- AlIr2O6 [P42/mnm], (103) surface: DFT (r2SCAN) surface energy 2.0 J/m2
- CdHgIP [Pmma, orthorhombic]: hybrid DFT (HSE06) calculated least direct gap 2.54 eV, calculated band gap with spin-orbit coupling 2.35 eV
- InLa$_{5}$Se$_{4}$ [I4/m, tetragonal]: DFT (PBEsol) density 6.54 g/cm³, energy above competing phases 49 meV/atom, states at Fermi level 0.45 per eV per atom
- Ga$_{3}$Mn$_{2}$ [P4/m, tetragonal]: DFT (r2SCAN) largest atomic moment 3.42 μB, magnetisation 0.00 T, size of the spin polarisation at Fermi level 0.00 %, lead of parallel spins over the best other order -84 meV per magnetic atom
- ferric antimonate [Cmmm, orthorhombic]: r2SCAN+U calculated least direct gap 2.33 eV
- CaCu5-type LaNi5 [P6/mmm]: r2SCAN+rVV10 net moment 0.3 μB/atom
- RbBi4Se7 [C2/m]: DFT (r2SCAN) density 6.05 g/cm³, energy above competing phases 12 meV/atom, cohesive energy 2.87 eV/atom
- F$_{6}$PaRb [Cmme, orthorhombic]: r2SCAN+rVV10 energy of formation -3.8 eV/atom
- ScIn7Ga24O48 [Cm]: B3LYP energy of formation -1.9 eV/atom
- ZnCN2 [I-42d]: first-order quasi-harmonic phonons in HSE06 (with r2SCAN's k-mesh correction) highest thermal expansion in any direction at 300 K by HSE06 4.0 10⁻⁶/K
- AsCd$_{2}$P$_{3}$Sn$_{2}$ [C2, monoclinic]: r2SCAN+rVV10 density 5.06 g/cm³, energy above competing phases 2 meV/atom, cohesive energy 3.08 eV/atom
- wolframite-type ferrous tungstate: r2SCAN+U net moment 0.0 μB/atom
- N$_{4}$Ti$_{4}$V [I4/m, tetragonal], neutral nitrogen monovacancy (v$_{\mathrm{N}}$), nitrogen chemical potential at its upper limit: DFT (r2SCAN) defect formation energy 3.6 eV
- Ag$_{2}$Pd$_{6}$S [Fm-3m, cubic], neutral sulfur monovacancy (V$_{\mathrm{S}}$): r2SCAN with the RPA's correction energy of a vacancy of S with the RPA's correction 1.80 eV
- AlB2-type scandium diboride, (10-11) slab: DFT (r2SCAN) (remark: on (10−11), next to Sc) barrier to splitting adsorbed H2 in r2SCAN 0.25 eV, barrier to splitting gaseous H2 in r2SCAN 0.082 eV, transition-state energy for splitting H2 in r2SCAN 0.08 eV
- InLaPt [P-62m, hexagonal]: r2SCAN+rVV10 energy of formation -1.1 eV/atom